CdCo₇O₈ (Cm)
functional: PBE+U
atomic volume: 13 Å^3/atom

RuNiAl₂ (P4/mmm)
functional: LAK
atomic volume: 13 Å^3/atom

TaNbC₂ (P-6m2)
functional: GGA-PBEsol
electronic DOS in a window of about ±0.2 eV centered on the Fermi energy: 0.400 states/eV per atom
mean Fermi speed: 4.434 10⁵ m/s
VRH shear modulus G: 153.9 GPa
VRH-averaged elastic modulus E: 399.2 GPa
single-crystal elastic constant C11: 598.0 GPa
single-crystal elastic constant C12: 191.8 GPa

NbWMoSi₆ (Fmm2)
functional: r²SCAN
longest center-to-vertex distance in the Nb coordination polyhedron: 2.648 angstrom